[HISS] fluorine substituting for oxygen in amorphous InGaZnO4 with a low density of 4.75 g/cm³, on a fourfold-coordinated O site with Zn (1.95, 2.00, 2.05 Å) and In (2.06 Å) neighbors in the pristine host (remark: a learned potential made the glass; not checked against measurements; one site in one model): Fermi level, counted upwards from the conduction band minimum, at which the ion takes two electrons and parts into a neutral O vacancy and a distant ion (charge +1) = 0.35 eV